DFT results

At the DD-PBE0 on HSE06 geometries level, a complex of a C antisite on the Si site and a C antisite on the Si site (C_Si–C_Si) in 3C-carborundum (3C polytype, charge +1, spin 1/2, about Cs symmetry, nucleus: C with 3 C at 1.52 to 1.53 Å, part of the defect, 2.69 Å from the atom with the most spin) shows a carbon-13 contact hyperfine coupling of 7.82 MHz, a ¹³C anisotropic hyperfine parameter b (A∥ = a + 2b) of -1.45 MHz and a spin-up minus spin-down electron count in the atom's Voronoi cell of -0.001 electrons.
At the HSE level, a complex of Be on a lattice site and Ge on a lattice site (Be_C–Ge_C) in cubic diamond (carbon) (charge -1, spin 1/2, about C3v symmetry, nucleus: C with 4 C at 1.53 to 1.55 Å, 4.95 Å from the atom with the most spin, mean of 3 alike) shows a carbon-13 contact hyperfine coupling of 17.9 MHz, a ¹³C anisotropic hyperfine parameter b (A∥ = a + 2b) of 1.94 MHz, a spin-up minus spin-down electron count in the atom's Voronoi cell of 0.016 electrons, an integrated s spin density inside the atomic PAW sphere of 0.003 electrons and a l = 1 component of the spin population in the atom's PAW sphere of 0.009 electrons.